Relaxed structures from a DFT study of Y at the Σ9 (221)[1-10] symmetric tilt grain boundary in bcc Mo

They can include metastable forms and reference structures, such as a clean host or a free molecule. Learned potentials proposed many of the starting structures, and made any amorphous part.

A periodic cell (143 Mo and 1 Y atoms), relaxed in r2SCAN with the first 21 atoms held:
144
Lattice="6.6838 6.6838 0 -6.6838 6.6838 0 0 0 25.7116" pbc="T T T"
Mo -2.228 5.874 0.525
Mo 2.228 5.874 0.525
Mo 0 12.558 0.525
Mo 0 4.36 0.55
Mo -2.228 11.044 0.55
Mo 2.228 11.044 0.55
Mo -2.228 2.847 0.97
Mo 2.228 2.847 0.97
Mo 0 9.531 0.97
Mo 0 1.44 1.784
Mo -2.228 8.124 1.784
Mo 2.228 8.124 1.784
Mo -2.228 5.255 23.908
Mo 2.228 5.255 23.908
Mo 0 11.939 23.908
Mo -4.456 6.87 24.622
Mo 0 6.87 24.622
Mo 4.456 6.87 24.622
Mo 0 1.664 24.924
Mo -2.228 8.348 24.924
Mo 2.228 8.348 24.924
Mo -4.455 6.619 2.273
Mo 0 6.619 2.273
Mo 4.455 6.62 2.272
Mo -2.228 5.056 2.834
Mo 2.227 5.056 2.833
Mo 0 11.741 2.834
Mo 0 3.61 3.242
Mo -2.227 10.294 3.241
Mo 2.228 10.293 3.243
Mo -4.456 8.816 3.795
Mo 0 8.817 3.796
Mo 4.456 8.817 3.797
Mo -0.002 0.665 4.356
Mo -2.227 7.349 4.357
Mo 2.227 7.349 4.357
Mo -4.456 5.848 4.862
Mo 0 5.848 4.863
Mo 4.456 5.848 4.863
Mo -2.229 4.358 5.382
Mo 2.228 4.361 5.377
Mo -0.001 11.042 5.382
Mo -0.001 2.877 5.904
Mo -2.227 9.56 5.904
Mo 2.228 9.562 5.907
Mo -4.457 8.08 6.425
Mo 0.003 8.081 6.428
Mo 4.451 8.081 6.427
Mo -2.227 6.589 6.955
Mo 2.228 6.594 6.958
Mo -0.001 13.274 6.955
Mo -4.455 5.107 7.49
Mo 0.002 5.108 7.479
Mo 4.455 5.109 7.481
Mo -2.228 3.618 8
Mo 2.228 3.621 7.985
Mo -0.001 10.302 7.999
Mo -0.005 2.142 8.517
Mo -2.225 8.827 8.517
Mo 2.228 8.832 8.535
Mo -4.456 7.341 9.032
Mo 0.001 7.339 9.048
Mo 4.455 7.339 9.049
Mo -2.221 5.853 9.563
Mo 2.227 5.854 9.571
Mo -0.007 12.536 9.563
Mo 0.017 4.374 10.103
Mo -2.246 11.057 10.104
Mo 2.228 11.083 10.109
Mo 2.227 2.9 10.618
Mo -2.232 2.9 10.655
Mo 0.002 9.584 10.655
Mo 0.002 1.47 11.032
Mo -2.228 8.153 11.032
Mo 2.228 8.131 11.063
Mo -4.456 6.603 11.638
Mo -0.004 6.538 11.688
Mo 4.459 6.539 11.688
Mo 2.228 5.043 12.061
Mo -2.126 5.106 12.061
Mo -0.102 11.791 12.061
Mo 0.038 0.767 13.373
Mo -2.101 2.191 13.394
Mo 2.228 2.308 13.405
Mo 2.227 7.354 13.395
Mo -2.267 7.451 13.374
Mo -0.128 8.874 13.392
Y 2.227 10.516 13.402
Mo 0.028 3.777 13.872
Mo -2.258 10.463 13.873
Mo -2.138 5.22 14.698
Mo 2.227 5.164 14.687
Mo -0.092 11.903 14.697
Mo -0.011 6.707 15.148
Mo 4.466 6.706 15.148
Mo -4.457 6.721 15.17
Mo 0.016 1.598 15.718
Mo -2.246 8.281 15.718
Mo 2.227 8.261 15.706
Mo -2.236 3.037 16.122
Mo 0.007 9.72 16.122
Mo 2.227 3.036 16.15
Mo -4.457 4.537 16.677
Mo 0.018 4.525 16.703
Mo 4.437 4.525 16.703
Mo -2.224 5.999 17.248
Mo 2.226 6.013 17.235
Mo -0.008 12.683 17.247
Mo -4.457 7.507 17.759
Mo -0.01 7.506 17.751
Mo 4.464 7.505 17.751
Mo -0.004 2.312 18.265
Mo -2.226 8.997 18.265
Mo 2.227 8.997 18.259
Mo -2.225 3.8 18.789
Mo 2.227 3.799 18.81
Mo -0.004 10.483 18.789
Mo -4.457 5.283 19.303
Mo 0.004 5.287 19.315
Mo 4.449 5.287 19.314
Mo 0 0.094 19.849
Mo -2.229 6.778 19.849
Mo 2.227 6.786 19.845
Mo -4.456 8.264 20.367
Mo 0.001 8.265 20.368
Mo 4.455 8.265 20.367
Mo -0.005 3.078 20.887
Mo -2.225 9.762 20.888
Mo 2.227 9.763 20.879
Mo -2.231 4.556 21.395
Mo 2.227 4.555 21.403
Mo 0.001 11.239 21.396
Mo -4.457 6.058 21.948
Mo -0.001 6.06 21.946
Mo 4.455 6.06 21.946
Mo -0.001 0.853 22.453
Mo -2.229 7.538 22.453
Mo 2.228 7.538 22.452
Mo -2.231 2.337 23.023
Mo 2.227 2.337 23.022
Mo 0.001 9.021 23.023
Mo -0.003 3.823 23.502
Mo -2.228 10.507 23.502
Mo 2.227 10.507 23.501

A periodic cell (144 Mo and 1 Y atoms), relaxed in r2SCAN with the first 21 atoms held:
145
Lattice="6.6838 6.6838 0 -6.6838 6.6838 0 0 0 25.7116" pbc="T T T"
Mo -2.228 5.874 0.525
Mo 2.228 5.874 0.525
Mo 0 12.558 0.525
Mo 0 4.36 0.55
Mo -2.228 11.044 0.55
Mo 2.228 11.044 0.55
Mo -2.228 2.847 0.97
Mo 2.228 2.847 0.97
Mo 0 9.531 0.97
Mo 0 1.44 1.784
Mo -2.228 8.124 1.784
Mo 2.228 8.124 1.784
Mo -2.228 5.255 23.908
Mo 2.228 5.255 23.908
Mo 0 11.939 23.908
Mo -4.456 6.87 24.622
Mo 0 6.87 24.622
Mo 4.456 6.87 24.622
Mo 0 1.664 24.924
Mo -2.228 8.348 24.924
Mo 2.228 8.348 24.924
Mo -4.456 6.62 2.249
Mo 0.002 6.616 2.253
Mo 4.456 6.618 2.253
Mo -2.226 5.054 2.821
Mo 2.23 5.053 2.821
Mo 0.002 11.737 2.819
Mo 0.005 3.61 3.226
Mo -2.229 10.293 3.224
Mo 2.231 10.293 3.218
Mo -4.454 8.818 3.771
Mo 0 8.814 3.773
Mo 4.462 8.816 3.774
Mo 0.002 0.663 4.33
Mo -2.225 7.346 4.33
Mo 2.232 7.345 4.331
Mo -4.453 5.849 4.827
Mo 0.003 5.843 4.833
Mo 4.46 5.845 4.832
Mo -2.221 4.352 5.345
Mo 0 11.04 5.339
Mo 2.232 4.357 5.355
Mo 0.014 2.876 5.877
Mo -2.233 9.56 5.872
Mo 2.234 9.556 5.857
Mo -4.455 8.08 6.386
Mo -0.002 8.071 6.387
Mo 4.471 8.072 6.39
Mo -2.222 6.591 6.912
Mo 2.234 6.579 6.911
Mo 0.003 13.278 6.915
Mo -4.45 5.12 7.408
Mo 4.468 5.096 7.443
Mo 0.003 5.095 7.453
Mo -2.205 3.611 7.942
Mo -0.008 10.296 7.925
Mo 2.234 3.623 7.972
Mo 2.239 8.809 8.428
Mo 0.029 2.134 8.492
Mo -2.247 8.816 8.472
Mo 0.001 7.329 8.984
Mo 4.47 7.329 8.997
Mo -4.449 7.35 9.004
Mo 2.241 5.817 9.52
Mo -2.218 5.857 9.524
Mo -0.007 12.54 9.532
Mo 2.225 11.078 9.874
Mo 0.011 4.388 10.083
Mo -2.205 11.053 10.069
Mo -0.055 9.55 10.512
Mo -2.145 2.87 10.557
Mo 2.232 2.895 10.633
Mo 2.241 8.042 10.917
Mo -2.209 8.162 11.023
Mo 0.002 1.441 11.052
Mo -4.449 6.553 11.64
Mo 0.002 6.601 11.631
Mo 4.453 6.539 11.677
Mo -2.304 5.115 12.04
Mo 2.335 5.117 12.056
Mo -0.004 11.722 12.055
Mo 2.214 10.224 12.175
Mo 0.049 0.654 13.403
Y 0.006 3.819 13.402
Mo -2.252 7.449 13.38
Mo 2.18 7.514 13.387
Mo 4.362 8.822 13.401
Mo -4.34 8.881 13.4
Mo -0.059 8.968 13.444
Mo -2.219 10.462 13.918
Mo 2.195 10.544 14.465
Mo 2.305 5.247 14.705
Mo -2.265 5.258 14.764
Mo -0.069 11.893 14.763
Mo -4.448 6.732 15.203
Mo -0.008 6.738 15.185
Mo 4.433 6.724 15.174
Mo -0.002 1.584 15.731
Mo -2.224 8.296 15.742
Mo 2.208 8.252 15.8
Mo 2.211 3.054 16.15
Mo -2.179 3.035 16.199
Mo -0.052 9.717 16.234
Mo 0.007 4.538 16.712
Mo 4.445 4.532 16.744
Mo -4.476 4.553 16.863
Mo -2.227 6.018 17.294
Mo 2.223 5.997 17.281
Mo -0.019 12.717 17.288
Mo -4.454 7.53 17.8
Mo -0.011 7.512 17.8
Mo 4.444 7.511 17.793
Mo 0.006 2.321 18.298
Mo -2.253 9.002 18.307
Mo 2.224 8.998 18.333
Mo -2.222 3.804 18.839
Mo 2.224 3.812 18.823
Mo -0.02 10.488 18.859
Mo -0.005 5.288 19.337
Mo 4.452 5.292 19.349
Mo -4.467 5.305 19.373
Mo -0.008 0.111 19.882
Mo -2.229 6.787 19.886
Mo 2.221 6.783 19.882
Mo -4.461 8.273 20.403
Mo -0.008 8.268 20.399
Mo 4.457 8.27 20.4
Mo 0.001 3.085 20.907
Mo -2.241 9.768 20.915
Mo 2.226 9.766 20.92
Mo -2.228 4.559 21.422
Mo 2.221 4.56 21.417
Mo -0.006 11.242 21.43
Mo -4.459 6.065 21.971
Mo -0.001 6.062 21.971
Mo 4.451 6.064 21.969
Mo -0.004 0.858 22.469
Mo -2.23 7.542 22.47
Mo 2.224 7.54 22.47
Mo -2.228 2.342 23.039
Mo 2.225 2.343 23.045
Mo -0.003 9.025 23.041
Mo -0.002 3.824 23.517
Mo -2.233 10.509 23.517
Mo 2.228 10.506 23.519

A periodic cell (144 Mo and 1 Y atoms), relaxed in r2SCAN with the first 21 atoms held:
145
Lattice="6.6838 6.6838 0 -6.6838 6.6838 0 0 0 25.7116" pbc="T T T"
Mo -2.228 5.874 0.525
Mo 2.228 5.874 0.525
Mo 0 12.558 0.525
Mo 0 4.36 0.55
Mo -2.228 11.044 0.55
Mo 2.228 11.044 0.55
Mo -2.228 2.847 0.97
Mo 2.228 2.847 0.97
Mo 0 9.531 0.97
Mo 0 1.44 1.784
Mo -2.228 8.124 1.784
Mo 2.228 8.124 1.784
Mo -2.228 5.255 23.908
Mo 2.228 5.255 23.908
Mo 0 11.939 23.908
Mo -4.456 6.87 24.622
Mo 0 6.87 24.622
Mo 4.456 6.87 24.622
Mo 0 1.664 24.924
Mo -2.228 8.348 24.924
Mo 2.228 8.348 24.924
Mo -4.456 6.596 2.247
Mo 0.001 6.598 2.252
Mo 4.456 6.596 2.253
Mo -2.229 5.023 2.816
Mo 2.228 5.023 2.816
Mo 0.002 11.707 2.816
Mo 0.001 3.58 3.231
Mo -2.229 10.264 3.231
Mo 2.228 10.263 3.224
Mo -4.455 8.775 3.769
Mo -0.002 8.774 3.777
Mo 4.459 8.775 3.776
Mo 0.001 0.613 4.336
Mo -2.229 7.297 4.335
Mo 2.228 7.298 4.333
Mo -4.455 5.795 4.835
Mo -0.001 5.788 4.833
Mo 4.457 5.79 4.833
Mo -2.226 4.295 5.341
Mo 2.228 4.296 5.35
Mo -0.003 10.98 5.341
Mo 0.011 2.806 5.876
Mo -2.238 9.49 5.876
Mo 2.228 9.496 5.864
Mo -4.456 8.004 6.398
Mo -0.006 7.999 6.391
Mo 4.461 7.999 6.392
Mo -2.218 6.505 6.924
Mo 2.228 6.497 6.91
Mo -0.01 13.189 6.923
Mo -4.454 5.034 7.413
Mo 0.001 5.012 7.445
Mo 4.458 5.01 7.446
Mo -2.199 3.52 7.942
Mo -0.028 10.204 7.942
Mo 2.228 3.534 7.972
Mo 2.228 8.717 8.423
Mo 0.023 2.038 8.466
Mo -2.249 8.722 8.467
Mo -4.456 7.248 8.992
Mo -0.003 7.208 9.011
Mo 4.459 7.208 9.01
Mo 2.228 5.708 9.526
Mo -2.216 5.758 9.548
Mo -0.011 12.442 9.546
Mo 2.227 10.964 9.87
Mo 0.023 4.263 10.107
Mo -2.251 10.947 10.108
Mo -2.169 2.721 10.497
Mo -0.058 9.405 10.498
Mo 2.227 2.776 10.589
Mo 2.228 7.859 10.88
Mo -0.039 1.373 10.985
Mo -2.19 8.059 10.985
Mo 0.012 6.393 11.817
Mo 4.448 6.391 11.818
Mo -2.081 4.831 12.099
Mo 2.229 4.967 12.071
Y -4.455 6.412 12.061
Mo 2.232 10.019 12.11
Mo -0.14 11.514 12.097
Mo -0.042 0.943 13.395
Mo -2.183 7.623 13.394
Mo 2.229 7.623 13.374
Mo 2.229 2.48 13.494
Mo -2.155 2.371 13.57
Mo -0.071 9.057 13.568
Mo 0.013 3.935 13.939
Mo -2.242 10.617 13.942
Mo 2.228 10.673 14.375
Mo -2.203 5.389 14.707
Mo 2.229 5.378 14.653
Mo -0.028 12.072 14.704
Mo 0.017 6.843 15.192
Mo 4.439 6.846 15.192
Mo -4.456 6.9 15.263
Mo 0.019 1.706 15.753
Mo -2.247 8.39 15.752
Mo 2.227 8.366 15.772
Mo -2.189 3.155 16.213
Mo 2.228 3.185 16.165
Mo -0.039 9.838 16.211
Mo 0.012 4.64 16.724
Mo 4.444 4.641 16.724
Mo -4.455 4.657 16.816
Mo -2.21 6.113 17.291
Mo 2.228 6.105 17.278
Mo -0.019 12.797 17.289
Mo -4.456 7.613 17.803
Mo -0.002 7.604 17.793
Mo 4.457 7.604 17.793
Mo 0.013 2.407 18.309
Mo -2.242 9.091 18.308
Mo 2.227 9.087 18.322
Mo -2.219 3.886 18.844
Mo 2.228 3.892 18.826
Mo -0.009 10.569 18.843
Mo 0 5.364 19.348
Mo 4.453 5.363 19.348
Mo -4.457 5.374 19.366
Mo -0.005 0.17 19.882
Mo -2.224 6.854 19.883
Mo 2.228 6.853 19.878
Mo -4.456 8.333 20.411
Mo -0.003 8.329 20.401
Mo 4.459 8.329 20.4
Mo 0.004 3.135 20.913
Mo -2.232 9.819 20.912
Mo 2.227 9.816 20.916
Mo -2.228 4.602 21.424
Mo 2.227 4.607 21.417
Mo -0.002 11.286 21.424
Mo -4.457 6.099 21.969
Mo 0.001 6.098 21.968
Mo 4.454 6.098 21.968
Mo -0.002 0.886 22.475
Mo -2.227 7.57 22.475
Mo 2.228 7.571 22.472
Mo -2.227 2.364 23.037
Mo 2.229 2.365 23.042
Mo 0 9.047 23.039
Mo 0.001 3.84 23.517
Mo -2.23 10.525 23.516
Mo 2.227 10.522 23.519

A periodic cell (144 Mo atoms), relaxed in r2SCAN with the first 21 atoms held:
144
Lattice="6.6838 6.6838 0 -6.6838 6.6838 0 0 0 25.7116" pbc="T T T"
Mo -2.228 5.874 0.525
Mo 2.228 5.874 0.525
Mo 0 12.558 0.525
Mo 0 4.36 0.55
Mo -2.228 11.044 0.55
Mo 2.228 11.044 0.55
Mo -2.228 2.847 0.97
Mo 2.228 2.847 0.97
Mo 0 9.531 0.97
Mo 0 1.44 1.784
Mo -2.228 8.124 1.784
Mo 2.228 8.124 1.784
Mo -2.228 5.255 23.908
Mo 2.228 5.255 23.908
Mo 0 11.939 23.908
Mo -4.456 6.87 24.622
Mo 0 6.87 24.622
Mo 4.456 6.87 24.622
Mo 0 1.664 24.924
Mo -2.228 8.348 24.924
Mo 2.228 8.348 24.924
Mo -4.457 6.613 2.26
Mo 0 6.612 2.265
Mo 4.456 6.611 2.265
Mo -2.23 5.044 2.826
Mo 2.228 5.045 2.828
Mo 0.001 11.728 2.826
Mo 0.003 3.598 3.237
Mo -2.231 10.282 3.236
Mo 2.228 10.28 3.23
Mo -4.456 8.803 3.782
Mo -0.003 8.8 3.791
Mo 4.46 8.8 3.79
Mo 0.002 0.647 4.349
Mo -2.23 7.331 4.349
Mo 2.227 7.327 4.347
Mo -4.456 5.83 4.849
Mo -0.001 5.822 4.85
Mo 4.457 5.824 4.849
Mo -2.224 4.33 5.355
Mo 2.227 4.333 5.371
Mo -0.005 11.016 5.355
Mo 0.012 2.85 5.9
Mo -2.24 9.534 5.899
Mo 2.228 9.533 5.884
Mo -0.003 8.047 6.412
Mo 4.457 8.048 6.413
Mo -4.456 8.051 6.423
Mo 2.228 6.547 6.938
Mo -2.219 6.562 6.935
Mo -0.01 13.246 6.935
Mo -4.455 5.09 7.421
Mo -0.003 5.071 7.471
Mo 4.461 5.07 7.471
Mo -2.203 3.575 7.968
Mo 2.228 3.598 8.013
Mo -0.025 10.259 7.968
Mo 0.024 2.1 8.504
Mo -2.252 8.784 8.505
Mo 2.228 8.783 8.463
Mo -4.456 7.319 9.04
Mo -0.006 7.283 9.037
Mo 4.461 7.282 9.037
Mo -2.232 5.83 9.55
Mo 0.003 12.514 9.549
Mo 2.228 5.777 9.556
Mo 2.227 11.084 9.886
Mo -0.009 4.343 10.156
Mo -2.219 11.027 10.157
Mo -2.15 2.827 10.568
Mo 2.227 2.844 10.65
Mo -0.078 9.512 10.57
Mo 2.228 7.989 10.937
Mo 0.004 1.44 11.034
Mo -2.231 8.123 11.034
Mo -0.028 6.487 11.752
Mo 4.487 6.484 11.753
Mo -2.294 5.085 12.042
Mo 0.069 11.77 12.043
Mo 2.228 5.064 12.067
Mo 2.231 10.194 12.141
Mo 0.133 0.756 13.359
Mo -2.138 2.277 13.411
Mo 2.23 2.381 13.421
Mo -2.357 7.436 13.36
Mo 2.228 7.569 13.384
Mo -0.088 8.962 13.412
Mo 0.002 3.846 13.82
Mo -2.23 10.531 13.822
Mo 2.227 10.581 14.429
Mo 2.228 5.283 14.65
Mo -2.177 5.249 14.709
Mo -0.052 11.934 14.71
Mo -0.013 6.776 15.129
Mo 4.47 6.781 15.129
Mo -4.456 6.777 15.177
Mo 0.007 1.635 15.691
Mo -2.235 8.32 15.689
Mo 2.228 8.287 15.769
Mo 2.228 3.095 16.108
Mo -2.176 3.069 16.181
Mo -0.052 9.752 16.181
Mo 0.018 4.562 16.689
Mo 4.437 4.563 16.69
Mo -4.455 4.578 16.831
Mo 2.228 6.03 17.242
Mo -2.215 6.046 17.263
Mo -0.014 12.73 17.263
Mo -0.006 7.535 17.761
Mo 4.461 7.536 17.761
Mo -4.456 7.554 17.766
Mo 0.016 2.345 18.272
Mo -2.246 9.029 18.272
Mo 2.228 9.025 18.306
Mo -2.211 3.828 18.821
Mo 2.227 3.836 18.8
Mo -0.017 10.512 18.82
Mo 0.001 5.312 19.323
Mo 4.452 5.311 19.323
Mo -4.457 5.325 19.351
Mo -0.002 0.125 19.862
Mo -2.226 6.809 19.862
Mo 2.228 6.804 19.859
Mo -4.455 8.292 20.384
Mo -0.005 8.286 20.379
Mo 4.462 8.287 20.379
Mo 0.007 3.098 20.895
Mo -2.234 9.782 20.894
Mo 2.227 9.78 20.9
Mo -2.226 4.572 21.412
Mo 2.228 4.575 21.405
Mo -0.003 11.255 21.413
Mo -4.457 6.073 21.957
Mo 0.001 6.072 21.954
Mo 4.454 6.071 21.954
Mo -0.001 0.865 22.462
Mo 2.228 7.548 22.46
Mo -2.227 7.55 22.461
Mo -2.228 2.345 23.026
Mo 2.229 2.348 23.032
Mo -0.001 9.028 23.028
Mo 0 3.829 23.507
Mo -2.23 10.513 23.507
Mo 2.228 10.511 23.509

A periodic cell (143 Mo and 1 Y atoms), relaxed in r2SCAN with the first 21 atoms held:
144
Lattice="6.6838 6.6838 0 -6.6838 6.6838 0 0 0 25.7116" pbc="T T T"
Mo -2.228 5.874 0.525
Mo 2.228 5.874 0.525
Mo 0 12.558 0.525
Mo 0 4.36 0.55
Mo -2.228 11.044 0.55
Mo 2.228 11.044 0.55
Mo -2.228 2.847 0.97
Mo 2.228 2.847 0.97
Mo 0 9.531 0.97
Mo 0 1.44 1.784
Mo -2.228 8.124 1.784
Mo 2.228 8.124 1.784
Mo -2.228 5.255 23.908
Mo 2.228 5.255 23.908
Mo 0 11.939 23.908
Mo -4.456 6.87 24.622
Mo 0 6.87 24.622
Mo 4.456 6.87 24.622
Mo 0 1.664 24.924
Mo -2.228 8.348 24.924
Mo 2.228 8.348 24.924
Mo -4.455 6.603 2.27
Mo 0 6.606 2.272
Mo 4.457 6.605 2.272
Mo -2.229 5.035 2.829
Mo 2.228 5.036 2.829
Mo 0.001 11.72 2.83
Mo 0 3.591 3.247
Mo -2.227 10.275 3.247
Mo 2.228 10.275 3.245
Mo -4.455 8.787 3.794
Mo 0 8.789 3.798
Mo 4.456 8.789 3.798
Mo 0.001 0.633 4.36
Mo -2.229 7.317 4.36
Mo 2.228 7.318 4.357
Mo -4.455 5.813 4.87
Mo -0.001 5.81 4.861
Mo 4.457 5.81 4.861
Mo -2.228 4.32 5.378
Mo 2.228 4.319 5.377
Mo -0.001 11.004 5.379
Mo 0.006 2.83 5.906
Mo -2.233 9.513 5.906
Mo 2.228 9.521 5.908
Mo -4.456 8.029 6.438
Mo 0.002 8.034 6.428
Mo 4.454 8.034 6.428
Mo -2.222 6.532 6.965
Mo 2.229 6.533 6.954
Mo -0.004 13.216 6.965
Mo -4.454 5.051 7.484
Mo 0.006 5.053 7.479
Mo 4.454 5.053 7.479
Mo -2.208 3.557 7.989
Mo 2.229 3.561 8
Mo -0.018 10.24 7.989
Mo 0.006 2.08 8.511
Mo -2.232 8.764 8.512
Mo 2.228 8.776 8.519
Mo -4.456 7.274 9.046
Mo 0.008 7.264 9.058
Mo 4.449 7.264 9.059
Mo -2.231 5.784 9.582
Mo 2.229 5.797 9.575
Mo 0.005 12.468 9.582
Mo 0.039 4.302 10.117
Mo 2.229 10.919 10.063
Mo -2.265 10.985 10.116
Mo -2.225 2.8 10.591
Mo 2.228 2.821 10.63
Mo -0.002 9.483 10.59
Mo -0.033 1.412 11.022
Mo -2.193 8.095 11.021
Mo 2.231 8.086 11.057
Mo 0.022 6.481 11.757
Mo 4.437 6.479 11.758
Mo -2.005 4.885 12.08
Mo 2.229 5.023 12.068
Y -4.455 6.344 12.066
Mo -0.218 11.568 12.078
Mo -0.072 0.893 13.386
Mo -2.233 2.344 13.437
Mo 2.228 7.484 13.394
Mo -2.156 7.577 13.386
Mo 0.004 9.028 13.436
Mo 2.227 2.428 13.466
Mo 0.013 3.883 13.877
Mo -2.245 10.567 13.876
Mo 2.227 10.486 13.968
Mo -2.258 5.294 14.645
Mo 0.027 11.978 14.644
Mo 2.227 5.28 14.669
Mo -4.457 6.824 15.198
Mo 0.006 6.77 15.155
Mo 4.447 6.771 15.157
Mo -0.002 1.664 15.718
Mo -2.229 8.348 15.719
Mo 2.227 8.357 15.703
Mo -2.217 3.111 16.133
Mo 2.227 3.122 16.138
Mo -0.014 9.795 16.132
Mo -4.457 4.595 16.695
Mo -0.006 4.595 16.685
Mo 4.46 4.595 16.685
Mo -2.225 6.06 17.24
Mo 2.226 6.065 17.25
Mo -0.006 12.743 17.239
Mo -4.457 7.564 17.75
Mo 0 7.563 17.751
Mo 4.453 7.563 17.751
Mo 0 2.367 18.27
Mo -2.232 9.052 18.27
Mo 2.226 9.053 18.26
Mo -2.23 3.852 18.797
Mo 2.227 3.854 18.791
Mo 0 10.536 18.796
Mo -4.458 5.332 19.314
Mo -0.004 5.332 19.316
Mo 4.456 5.333 19.316
Mo -0.002 0.139 19.847
Mo -2.228 6.824 19.848
Mo 2.227 6.824 19.849
Mo -4.457 8.303 20.375
Mo 0.001 8.303 20.368
Mo 4.455 8.304 20.368
Mo -0.001 3.111 20.886
Mo -2.23 9.795 20.885
Mo 2.227 9.794 20.886
Mo -2.23 4.583 21.401
Mo 2.227 4.586 21.399
Mo 0 11.267 21.4
Mo -4.457 6.081 21.947
Mo -0.001 6.082 21.946
Mo 4.455 6.081 21.946
Mo -0.002 0.872 22.457
Mo -2.228 7.556 22.457
Mo 2.227 7.556 22.455
Mo -2.228 2.351 23.02
Mo 2.228 2.352 23.022
Mo -0.001 9.035 23.02
Mo 0 3.833 23.502
Mo -2.229 10.517 23.502
Mo 2.226 10.516 23.503

A periodic cell (143 Mo and 1 Y atoms), relaxed in r2SCAN with the first 21 atoms held:
144
Lattice="6.6838 6.6838 0 -6.6838 6.6838 0 0 0 25.7116" pbc="T T T"
Mo -2.228 5.874 0.525
Mo 2.228 5.874 0.525
Mo 0 12.558 0.525
Mo 0 4.36 0.55
Mo -2.228 11.044 0.55
Mo 2.228 11.044 0.55
Mo -2.228 2.847 0.97
Mo 2.228 2.847 0.97
Mo 0 9.531 0.97
Mo 0 1.44 1.784
Mo -2.228 8.124 1.784
Mo 2.228 8.124 1.784
Mo -2.228 5.255 23.908
Mo 2.228 5.255 23.908
Mo 0 11.939 23.908
Mo -4.456 6.87 24.622
Mo 0 6.87 24.622
Mo 4.456 6.87 24.622
Mo 0 1.664 24.924
Mo -2.228 8.348 24.924
Mo 2.228 8.348 24.924
Mo -4.457 6.629 2.27
Mo 0 6.629 2.273
Mo 4.455 6.628 2.272
Mo -2.227 5.07 2.837
Mo 2.227 5.07 2.838
Mo 0 11.754 2.839
Mo 0.001 3.622 3.239
Mo -2.227 10.307 3.239
Mo 2.227 10.307 3.239
Mo -4.455 8.833 3.798
Mo 0 8.833 3.795
Mo 4.455 8.833 3.797
Mo -0.001 0.686 4.356
Mo -2.231 7.369 4.354
Mo 2.23 7.369 4.354
Mo -4.454 5.87 4.865
Mo 0 5.871 4.865
Mo 4.455 5.87 4.865
Mo -2.231 4.381 5.377
Mo 2.23 4.38 5.377
Mo 0 11.072 5.379
Mo 0 2.903 5.904
Mo -2.227 9.59 5.905
Mo 2.227 9.59 5.905
Mo -4.46 8.109 6.429
Mo -0.001 8.114 6.416
Mo 4.458 8.108 6.428
Mo -2.229 6.626 6.956
Mo 2.229 6.625 6.957
Mo 0 13.307 6.957
Mo -4.452 5.143 7.481
Mo 0.001 5.14 7.474
Mo 4.453 5.142 7.481
Mo -2.223 3.656 7.996
Mo 2.223 3.657 7.997
Mo 0 10.346 7.998
Mo 0 2.182 8.532
Mo -2.229 8.87 8.513
Mo 2.228 8.87 8.514
Mo 0 7.381 9.038
Mo -4.463 7.377 9.055
Mo 4.463 7.376 9.054
Mo -2.235 5.892 9.559
Mo 2.236 5.892 9.559
Mo 0 12.573 9.562
Mo -0.001 4.425 10.092
Mo -2.242 11.11 10.13
Mo 2.241 11.111 10.131
Mo -2.229 2.946 10.647
Mo 2.228 2.946 10.647
Mo -0.001 9.643 10.618
Mo -2.244 8.217 11.04
Mo 2.246 8.216 11.04
Mo 0 1.506 11.072
Mo 0 6.695 11.592
Mo -4.458 6.574 11.693
Mo 4.458 6.574 11.692
Mo -2.166 5.166 12.088
Mo 2.164 5.165 12.087
Mo -0.001 11.782 12.062
Mo -0.001 3.741 12.875
Mo -2.205 2.288 13.349
Mo 2.204 2.289 13.349
Mo 0.002 9.066 13.311
Mo -0.001 0.732 13.4
Mo -2.301 7.562 13.376
Mo 2.302 7.561 13.376
Mo -2.216 10.528 13.778
Mo 2.214 10.53 13.776
Mo -2.438 5.073 14.655
Mo 2.439 5.074 14.654
Mo -0.001 11.86 14.684
Y -0.001 6.444 14.769
Mo -4.479 6.706 15.157
Mo 4.479 6.707 15.159
Mo -0.001 1.591 15.7
Mo -2.257 8.25 15.726
Mo 2.256 8.251 15.725
Mo 0 9.681 16.101
Mo -2.239 2.993 16.154
Mo 2.239 2.994 16.154
Mo 0 4.412 16.748
Mo -2.19 11.171 16.707
Mo 2.19 11.172 16.706
Mo -2.219 5.968 17.237
Mo 2.216 5.968 17.236
Mo -0.001 12.67 17.242
Mo 0 7.473 17.736
Mo -4.46 7.473 17.753
Mo 4.458 7.474 17.754
Mo -0.001 2.297 18.263
Mo -2.221 8.968 18.262
Mo 2.219 8.968 18.263
Mo -2.252 3.767 18.802
Mo 2.252 3.767 18.802
Mo 0 10.45 18.798
Mo -4.463 5.262 19.315
Mo -0.001 5.258 19.313
Mo 4.46 5.262 19.315
Mo -2.233 6.75 19.839
Mo 2.232 6.749 19.839
Mo 0 0.067 19.857
Mo -4.457 8.246 20.364
Mo 0 8.238 20.352
Mo 4.457 8.246 20.364
Mo 0 3.063 20.879
Mo -2.223 9.738 20.885
Mo 2.222 9.738 20.884
Mo -2.229 4.54 21.395
Mo 2.228 4.54 21.395
Mo -0.001 11.217 21.396
Mo -4.454 6.042 21.95
Mo 0 6.045 21.94
Mo 4.453 6.042 21.949
Mo -2.227 7.526 22.447
Mo 2.226 7.525 22.447
Mo 0 0.842 22.451
Mo -2.228 2.326 23.021
Mo 2.227 2.326 23.022
Mo -0.001 9.008 23.03
Mo -0.001 3.818 23.5
Mo -2.23 10.501 23.499
Mo 2.227 10.5 23.498
